DFT results

* bare Ta(110), surface Ta atom (bonded to 10 Ta, and to 3 C and Ru of the adsorbate; 0.1 Å above the adsorbate-free surface's top heavy atom) beside reacted Ru(EtCp)2 (split into C14H17Ru (on Ta) and H (on Ta)), coverage 0.81 per nm²: PBEsol ΔSCF on r2SCAN+rVV10 geometries (remark: its lab check passed, but had no case like this; other products may be lower) E_B(Ta 4f7/2) (E_F = 0, calibrated to one experimental line) 22.19 eV, ΔBE(Ta 4f7/2) vs. the substrate peak 0.62 eV